Rh [#225], vacancy-trapped nitrogen, N coordinated by 5 Rh; PBEsol on rescaled r2SCAN geometries (remark: not checked against measurements); binding energy of interstitial N to the vacancy (positive if they attract, without zero-point energy) 0.97 eV; binding energy of interstitial N to the vacancy (positive if they attract, with zero-point energy from r2SCAN) 0.96 eV